gaseous BiMe2(NHtBu); PBE0-D3(BJ); shortest Bi-C bond length (center to ligand): 2.240 angstrom; max. Bi-C bond length (central atom to ligand): 2.256 angstrom; interatomic distance between the central bismuth atom and the nitrogen atom of the ligand: 2.152 angstrom; q_IAO of the central Bi: 0.85 e; Bader charge of the central Bi atom: 1.12 e